Computed values

LaIr6Ge4 [P-6m2]
functional: DFT (r2SCAN)
compression modulus: 227 GPa

ordered Ba<sub>0.75</sub>Sr<sub>0.25</sub>Pt<sub>2</sub> [R3m, #160]
functional: DFT (r2SCAN)
compression modulus: 119 GPa

intermetallic Cu<sub>6</sub>In [R-3, #148]
functional: DFT (r2SCAN)
compression modulus: 135 GPa

Sc5Ag4Au [P4/mmm]
functional: DFT (r2SCAN)
compression modulus: 94 GPa

Sr<sub>2</sub>Ir<sub>4</sub>InSb<sub>3</sub> (strontium iridium indium antimonide) [P-4m2, #115]
functional: DFT (r2SCAN)
compression modulus: 122 GPa

Sr2ZnAsP [Cmc21]
functional: r²SCAN+rVV10
compression modulus: 48 GPa

Ca6Pt2Au [Immm]
functional: DFT (r2SCAN)
compression modulus: 44 GPa

Bi<sub>4</sub>Sr<sub>12</sub>PN<sub>3</sub> [Im-3m, #229]
functional: r²SCAN+rVV10
compression modulus: 44 GPa

NdPS4 [I41/acd]
functional: DFT (r2SCAN)
compression modulus: 40 GPa

ordered Ba<sub>0.5</sub>Sr<sub>0.5</sub>F<sub>2</sub> [P4/mmm, #123]
functional: DFT (r2SCAN)
compression modulus: 67 GPa

Bi4Nb2O11 [P-1]
functional: DFT (r2SCAN)
compression modulus: 78 GPa

Ca3ZnGa2 [P4/mmm]
functional: DFT (r2SCAN)
compression modulus: 40 GPa

ScCrF<sub>6</sub> (scandium chromium fluoride) [Fm-3m, #225]
functional: r²SCAN+U
compression modulus: 110 GPa

YCuSb (yttrium copper antimonide) [P-6m2, #187]
functional: DFT (r2SCAN)
compression modulus: 87 GPa

intermetallic Y<sub>2</sub>Cu<sub>6</sub>Al [P-3m1, #164]
functional: DFT (r2SCAN)
compression modulus: 105 GPa

intermetallic Hf<sub>2</sub>Pd [I4/mmm, #139]
functional: DFT (r2SCAN)
compression modulus: 144 GPa